DFT results

formula	space group	method	calculated widest gap near the Fermi level [eV]	calculated gap between filled and empty levels [eV]
trigonal Hf₄ZrSSe₉	P3m1, No. 156	r2SCAN+D3(BJ)	0.719	0.719